Computed values

| formula | symmetry | functional | result |
|---|---|---|---|
| Y3Mg3PtCuAg | P-6 | DFT (r2SCAN) | per-atom electron population of the occupied Y(4d) states 2.3; DOS-weighted average of E − EF over occupied Y 4d states -1.90 eV; per-atom electron population of the occupied Pt(5d) states 9.0; DOS-weighted average of E − EF over occupied Pt 5d states -3.64 eV; per-atom electron population of the occupied Cu(3d) states 9.8; DOS-weighted average of E − EF over occupied Cu 3d states -3.11 eV |
| La2Sc2As2O | I4/mmm | DFT (r2SCAN) | imaginary part of the dielectric constant due to interband transitions at 3 eV 7.1; imaginary part of the dielectric constant due to interband transitions at 5 eV 9.7 |
| NbOsSb | F-43m | DFT (r2SCAN) | ΔEf -0.4 eV per atom |
| Hf3Mn2In | P4/mmm | DFT (r2SCAN) | In NQCC (absolute value) 33.0 MHz; highest-frequency In NQR line 5.51 MHz |